With r2SCAN+rVV10, we obtain for ordered Ba0.5Ca0.5Te2 (space group I422, No. 97) a magnetic moment of 0.00 μ_B/atom.
Calculations on a neutral vacant N site (Va_{N}) in B2 La3 N3 (space group P2/m, No. 10) with DFT-r2SCAN yield a change in net magnetic moment per vacancy of 0.00 μ_B.
Calculations on Ca3Ru2O7 (space group Cmc21) with r2SCAN+U yield a calculated density of 4.91 g/cm³ and a ΔE vs. competing phases of -3 meV per atom.
With DFT-r2SCAN, we obtain for Ir2 Mn5 (space group C2/m, No. 12) a bulk modulus of 141 GPa.